DFT results

Q: What does DFT-r2SCAN give for Pd2ThGe2 [I4/mmm]?
A: The elastic modulus C33 is 200.3 GPa, the elastic modulus C44 is 60.67 GPa, the Hill-averaged Poisson ratio is 0.343, the isotropic aggregate VP is 4.443 km/s, the polycrystalline transverse sound velocity is 2.173 km/s and the Debye characteristic temperature from elastic data is 272.7 K.

Q: What does rSCAN give for Sn2Ni3Ag2 [C2/m] (ε_[010] = +1.5%, uniaxial)?
A: The calculated band gap is 0.00 eV.

Task: estimate the MACE-MPA-0 (machine-learned potential) result for Ni4GeSi3 [Pm].
Answer: ΔEf -0.46 eV per atom

Q: What does DFT-PBE give for MnCr3Se4 [P2/m] (ε_[100] = +3.6%, uniaxial)?
A: The electronic DOS in a window of about ±0.2 eV centered on the Fermi energy is 0.697 states/eV per atom, the degree of spin polarisation around EF is -14.89 % and the max. atomic spin moment ms is 3.624 μB.

Task: estimate the DFT-PBEsol result for In2AsSb [P3m1] (remark: without LO-TO splitting).
Answer: highest phonon wavenumber at q = 0 (without LO–TO splitting) 202 1/cm

Task: estimate the r2SCAN+rVV10 result for SnSi2C3 [Imm2].
Answer: electronic DOS in a window of about ±0.2 eV centered on the Fermi energy 0.255 states/eV per atom

Task: estimate the DFT (LDA) result for SiSn [P3m1] (-0.5% (0001) biaxial strain).
Answer: volume 25.6 A^3/atom

Task: estimate the LDA (VWN) result for AlBaSiH [P3m1] (+1% equibiaxial strain in (0001), other strain components zero).
Answer: calculated band gap 0.62 eV

Task: estimate the rev-vdW-DF2 result for ZnSnPbTe3 [P3m1].
Answer: volume 30.2 A^3/atom

Q: What does SCAN give for InSrH3 [Pm-3m]?
A: The electronic DOS in a window of about ±0.2 eV centered on the Fermi energy is 0.319 states/eV per atom.

Q: What does MACE-MPA-0 (machine-learned potential) give for Ag4PdNiSn2 [Pm] (+2% biaxial strain in the (001) plane, other dimensions held)?
A: The energy relative to the unstrained structure is 7.726 meV/atom and the average in-plane stress (tensile positive) is 3.276 GPa.

Task: estimate the CHGNet 0.3.0 (machine-learned potential) result for half-Heusler BiPtLa [F-43m].
Answer: volume 28.2 A^3/atom

Q: What does PET-MAD-S 1.6 (machine-learned potential) give for HfZr3S8 [I-42m] (at 0.5 GPa)?
A: The volume is 21.0 A^3/atom.

Q: What does DFT-r2SCAN give for Al5GaAs6 [Pmm2]?
A: The unit-cell parameter a is 4.015 Å, the b lattice parameter is 12.05 Å, the c-axis length is 5.671 Å, the calculated density is 3.960 g/cm³ and the average nearest-neighbor distance ⟨dNN⟩ is 2.457 Å.

Task: estimate the DFT-r2SCAN result for Ti2NbZrSi4 [Pmmm] (pressurized to 2.5 GPa).
Answer: unit-cell parameter a 3.646 Å, b lattice parameter 4.472 Å, c-axis length 7.570 Å, calculated density 5.277 g/cm³, average nearest-neighbor distance ⟨dNN⟩ 2.597 Å and average Zr-site bond length (12 nearest neighbors) 2.854 Å

Task: estimate the DFT-r2SCAN result for cubic RbPbI3 [Pm-3m].
Answer: hole effective mass (harmonic mean over directions) 0.153 m₀, G_Hill 7.30 GPa, E_Hill 19.09 GPa, elastic modulus C11 40.51 GPa and elastic modulus C12 4.61 GPa